Simulation summary

With HSE06 (partly with r2SCAN force constants) + T-matrix and Boltzmann transport, we obtain for zinc-site niobium in GaInO₄Zn (R3m, No. 160) (ordered model, q = +3, n_def = 1×10²⁰ cm⁻³, without phonon-carrier scattering) (remark: the same calculation in r2SCAN missed its lab check on dopants that give free carriers; the real, disordered material conducts heat much less well) a mean phonon-defect scattering rate from the mass change alone (0.5 THz) of 0.00086 ns⁻¹, a mean phonon-defect scattering rate from the mass change alone (1 THz) of 0.015 ns⁻¹, a mean phonon-defect scattering rate from the mass change alone (1.5 THz) of 0.093 ns⁻¹, a mean phonon-defect scattering rate from the mass change alone (2 THz) of 0.44 ns⁻¹, a mean phonon-defect scattering rate from the mass change alone (3 THz) of 6.2 ns⁻¹ and a mean phonon-defect scattering rate from the mass change alone (4 THz) of 18 ns⁻¹.
With r2SCAN + T-matrix and Boltzmann transport, we obtain for substitutional molybdenum in diamond (C) (charge state 0, 2 unpaired spins, defect concentration 1e20 cm⁻³) (remark: this method missed its lab check; leaves out scattering by the defect's spin or reorientation) a mean phonon-defect scattering rate from the mass change alone (4 THz) of 3.3 ns⁻¹, a mean phonon-defect scattering rate from the mass change alone (6 THz) of 40 ns⁻¹, a mean phonon-defect scattering rate from the mass change alone (8 THz) of 610 ns⁻¹, a mean phonon-defect scattering rate from the mass change alone (12 THz) of 140 ns⁻¹, a mean phonon-defect scattering rate from the mass change alone (16 THz) of 65 ns⁻¹ and a mean phonon-defect scattering rate from the mass change alone (24 THz) of 76 ns⁻¹.
Calculations on carbon-site erbium in zinc-blende CSi (defect charge +3, off-center Er resembling an interstitial next to a vacancy, scattering by free carriers excluded, 1e20 defects per cm³) with PBEsol (partly with r2SCAN force constants) + T-matrix and Boltzmann transport (remark: the same calculation in r2SCAN missed its lab check on dopants that give free carriers; from a small supercell, whose images affect the defect strongly) yield a mean phonon-defect scattering rate from the mass change alone (2 THz) of 3.7 ns⁻¹, a mean phonon-defect scattering rate from the mass change alone (3 THz) of 47 ns⁻¹, a mean phonon-defect scattering rate from the mass change alone (4 THz) of 630 ns⁻¹, a mean phonon-defect scattering rate from the mass change alone (6 THz) of 130 ns⁻¹, a mean phonon-defect scattering rate from the mass change alone (8 THz) of 67 ns⁻¹ and a mean phonon-defect scattering rate from the mass change alone (12 THz) of 93 ns⁻¹.